Q: What does DFT-HSE06 give for C_O with an additional F near the a-SiO2/a-InGaZnO4 interface, model 2 (distance from interface 1 into the amorphous InGaZnO4: 6.6 Å) (remark: one site in one model)?
A: The net spin moment, q = +5 is 0.00 μ_B.